Formula & Space group & Case & Theory & Defect formation energy [eV] \\
\hline
In5SnSb3Te & P1 & neutral missing antimony atom (site 1 of 3), pure-element reservoirs, 30-atom supercell & DFT-PBEsol & 2.1 \\